Simulation summary

Formula; Space group; System; Theory; Remark; Result
Rh; No. 225; Fᵢ migration; r2SCAN + harmonic transition-state theory; "not checked against measurements; most of the impurity would be trapped at vacancies, so a measured diffusivity would be lower"; "log10 of the diffusivity in m²/s (100 °C) -20.5; log10 of the diffusivity in m²/s (400 °C) -14.4; log10 of the diffusivity in m²/s (800 °C) -11.6; activation energy of diffusion (Arrhenius slope at 400 °C) 1.02 eV; log10 of the diffusion prefactor D0 in m²/s (400 °C) -6.8"
methylated amorphous SiO₂ with 2.8 Si-CH₃/nm² and 1.4 OH/nm² (model of SiOCH); -; "reaction O-H* + Ru(chd)(CO)3 → O-Ru(CO)3(chd·H)* (Ru(chd)(CO)3 = tricarbonyl(1,3-cyclohexadiene)ruthenium) at a full inhibitor layer of butylphosphonic acid (bound by BuPO3H2 + OH* → PC4H10O3* + H2O; 0.7 per nm²), supercell area 1.45 nm², p_gas = 10 Pa"; transition-state theory on rev-vdW-DF2//r2SCAN+rVV10; "not checked against measurements; a higher saddle may lie on the way; an unconfirmed saddle; one patch of a glass that a learned potential made; the product can fall back, so it assumes a further step that takes 1 s; the slab may have a lower form; with estimated vibrations"; "log10 of the net rate per site in s⁻¹, ignoring competing reactions (150 °C) -38.3; log10 of the net rate per site in s⁻¹, ignoring competing reactions (250 °C) -34.0; log10 of the net rate per site in s⁻¹, ignoring competing reactions (350 °C) -31.0"
ZnGaInO₄; No. 10; point defect V_In, ordered-cation cell, In site, coordination number 6 (O), d_avg = 2.19 Å, M = 2 μB (q = -1), M = 1 μB (q = -2); DD-r2SCAN + one-dimensional multiphonon theory with HSE06 coupling; "one charge is never the lowest (negative U); from an extrapolated curve; near or past the s-wave limit, so it only shows fast capture; such values missed their lab check badly, and real capture can be far faster"; direct multiphonon capture cross-section at 300 K (hole capture at charge -2) 2.1e-15 cm²
ZnO; No. 186; interstitial Li at the inversion domain boundary of the type IDB* on (10-10), in the q = +1 charge state; PBEsol on r2SCAN geometries; not checked against measurements; segregation energy (on the lowest site in the fault, negative if bound) -0.256 eV
fcc Ir; -; V_Ir-mediated In_Ir diffusion, path: the lowest for long-range travel; r²SCAN; the same calculation in PBEsol missed its lab check; "lowest principal value of the saddle's elastic dipole less the ground state's orientation average (positive if it expands the crystal) -2.6 eV; middle principal value of the saddle's elastic dipole less the ground state's orientation average (positive if it expands the crystal) 6.7 eV; highest principal value of the saddle's elastic dipole less the ground state's orientation average (positive if it expands the crystal) 20.8 eV"
C54 TiSi2(001) under a thin melt-quenched Si3N4 layer; -; layer of 49 atoms per nm², mean of 2 samples, 157 Å² surface cell, with a the shortest axis and c the longest; r²SCAN; "a learned potential made the layer; the bare face reconstructs in this cell"; "mean Si-N bond length between added atoms and the substrate 1.82 Å; mean Si-Si bond length between added atoms and the substrate 2.44 Å; mean Ti-N bond length between added atoms and the substrate 2.21 Å; mean Ti-Si bond length between added atoms and the substrate 2.86 Å"
gas-phase dissociation RhCp(CO)(NMe3)⁺ → Rh(CO)(NMe3) + Cp⁺; -; -; ωB97M-V//ωB97X-D3(BJ); not checked against measurements; dissociation energy at 0 K 5.27 eV
TiSi; No. 62; free-standing 1.3 nm thick (100) film, 16 atomic planes, both surfaces ending in Ti 0.86 Å above the adjacent Si plane as cut; r²SCAN; not checked against measurements; "excess energy over the bulk crystal (0 K) 0.349 eV/atom; excess energy per nominal surface area (0 K) 2.47 J/m²"
TiSi₂; No. 70; Fᵢ migration, axes labelled so that c > b > a; r2SCAN+rVV10 on rescaled r2SCAN geometries; "not checked against measurements; by separate channels that join only at a higher energy"; "migration barrier for diffusion within the (010) plane (without zero-point energy) 0.33 eV; migration barrier for diffusion within the (010) plane (with zero-point energy from r2SCAN) 0.33 eV"
tetragonal (P42/nmc) ZrO2 with Ga on 6.25% of the cation sites and Nb on 6.25% of the cation sites; -; stress-free, one quasi-random Zr28Ga2Nb2O64 cell; HSE06 on r2SCAN+rVV10 geometries; the same calculation in r2SCAN+rVV10 missed its lab check; energy relative to the polar Pca21 phase 2.2 meV per formula unit
rutile SnO₂; No. 136; point defect In_Sn, direction-averaged, q = -1, n_def = 1e20 cm⁻³, carrier-phonon scattering not included; r2SCAN + T-matrix and Boltzmann transport; this method missed its lab check on dopants that give free carriers; lattice thermal conductivity at 300 K (with only the defect's mass change) 47.1 W/(m K)
an isolated pair of neutral Be and Ir atoms; -; lowest electronic state found, head-on collision, by centre-of-mass energy; scalar-relativistic ωB97M-V; "not checked against measurements; lacks spin-orbit coupling, which matters here"; "distance of closest approach (at 1 eV) 1.462 Å; distance of closest approach (at 3 eV) 1.387 Å; distance of closest approach (at 10 eV) 1.236 Å; distance of closest approach (at 30 eV) 1.027 Å; distance of closest approach (at 100 eV) 0.790 Å"
SiO₂ (amorphous, Si:OH = 6:1, model formula Si₃₆O₇₅H₆); -; reaction Si-O + H2O → Si-OH + H-O of one molecule with one Si-O bond, at a typical Si–O–Si linkage of 131°, breaking bond 1.62 Å, target Si bonded to 4 O, leaving O to 2 Si; PBE0-D3(BJ) on r2SCAN+rVV10 geometries; "not checked against measurements; the glass is a bond-switching model"; energy of the molecule beside the bond before it reacts (relative to the free gas and the empty glass) -0.19 eV
hexagonal La₂O₃; -; Oᵢ–Si_La complex, most stable configuration of each charge state; DD-r2SCAN; "the pair may not be bound; not checked against measurements"; "transition level above valence band (+2/+1) 1.53 eV; pressure coefficient of the transition level's height above the valence band (+2/+1) 10 meV/GPa; pressure coefficient of the transition level's depth below the conduction band (+2/+1) -7 meV/GPa"
Si(111) with singly terminated top-layer atoms (0.9 per nm² carrying Cl instead of H, any others keeping H); -; recoil ejection of Cl from the surface, outward normal impulse on an outermost chlorine atom bound to 1 surface silicon atom, recoil energy 4.894 eV, one trajectory in a 1.15 nm² simulation cell at 0 K; r2SCAN molecular dynamics; -; "magnetic moment within the Cl's atomic spheres (at 10.29 fs) 0.00 μB; magnetic moment within the Cl's atomic spheres (at 22.83 fs) 0.00 μB; magnetic moment within the Cl's atomic spheres (at 38.23 fs) 0.00 μB; magnetic moment within the Cl's atomic spheres (at 55.83 fs) 0.35 μB; magnetic moment within the Cl's atomic spheres (at 80.03 fs) 0.42 μB"
gas-phase reaction SiH2(NEt2)2 → SiH2(NEt2) + NEt2; -; -; CCSD(T)//PBE0-D3(BJ); not checked against measurements; bond dissociation enthalpy at 298 K 388.7 kJ/mol
Be-substituted wurtzite ZnO (25% cation-site substitution); -; (0001) film, -3% epitaxial strain, one Zn₃₆Be₁₂O₄₈ SQS supercell; HSE06 on r2SCAN+rVV10 geometries; this method missed its lab check; theoretical band gap (counting any defect levels) 3.39 eV
Si0.5Ge0.5(100)-(2×1), with one H on each dimer atom, then modified (H replaced by F: 6.5 per nm²); -; recoil ejection of SiF3 from the surface, surface-normal impulse toward the vacuum on all of SiF₃, linked to the slab by 1 Si–Ge bond, its Si located 0.98 Å below the uppermost atom, 1.22 nm² cell at 0 K; HSE06 on r2SCAN geometries; not checked against measurements; frozen-atom removal energy (to take neutral SiF3 far away with every atom frozen) 2.80 eV
loss of one Cl atom from adsorbed Hf(NH)Cl to the Hf/N-terminated HfN(100) surface, leaving Hf(NH)* and Cl*; -; -; rev-vdW-DF2; the program warned about an electronic state; "Hf-Cl distance in the transition state (breaking bond) 3.92 Å; magnitude of the transition state's imaginary frequency (rigid slab) 48 cm-1; net Bader charge on the adsorbate in the transition state -0.87 e; zero-point correction to the forward barrier -0.02 eV"
isolated Ne⁰–Hf⁰ atom pair; -; lowest electronic state found, unrestricted calculation; scalar-relativistic ωB97M-V; unlike r2SCAN's; "net number of unpaired spins (0.9 Å apart) 2; net number of unpaired spins (1 Å apart) 2; net number of unpaired spins (1.1 Å apart) 2; net number of unpaired spins (1.2 Å apart) 2; net number of unpaired spins (1.3 Å apart) 2; net number of unpaired spins (1.4 Å apart) 2"
isolated Lu⁰–Au⁰ atom pair; -; lowest potential curve found, separated-atom asymptote set to zero; scalar-relativistic PBE0; not checked against measurements; "interaction energy (1.6 Å apart) 17.31 eV; interaction energy (1.8 Å apart) 5.291 eV; interaction energy (2 Å apart) 0.007 eV; interaction energy (2.2 Å apart) -2.293 eV"
NiSi₂; No. 225; free-standing 1.55 nm thick (111) film, atomic layers: 15, termination: Si on Ni (both faces), unrelaxed first interlayer spacing: 0.78 Å, temperature: 300 K, current direction: [1-21]; RPBE on rescaled r2SCAN geometries; not checked against measurements; "ballistic conductance per width (Fermi level shifted by -0.2 eV) 8.75 G₀/nm; ballistic conductance per width (Fermi level shifted by -0.1 eV) 9.53 G₀/nm; ballistic conductance per width (Fermi level shifted by +0.1 eV) 10.8 G₀/nm; ballistic conductance per width (Fermi level shifted by +0.2 eV) 11.0 G₀/nm"
a single Cu adatom on Cu(111) with Zn in a quarter of its top layer; -; -; transition-state theory on PBEsol with r2SCAN+rVV10's prefactor; "not checked against measurements; the added element's arrangement is assumed"; "rate per path of hopping in the easiest direction (25 °C) 5.2e+08 s⁻¹; rate per path of hopping in the easiest direction (100 °C) 2.7e+09 s⁻¹; rate per path of hopping in the easiest direction (250 °C) 1.8e+10 s⁻¹; rate per path of hopping in the easiest direction (400 °C) 5e+10 s⁻¹"
gaseous Ir(O)H2⁺; -; cation of: dihydridooxoiridium; ωB97M-V//ωB97X-D3(BJ); -; ground-state spin multiplicity 3